Computed values

- NpIrSn(10-10) surface (P-62m, no. 189), 12.6-Å-thick slab: DFT-PBEsol density of states N(E) averaged over approximately E<sub>F</sub> ± 0.2 eV 2.473 states/eV per atom, spin polarization P close to the Fermi level 78.75 %, maximum spin magnetic moment on a single atom 3.443 μ_B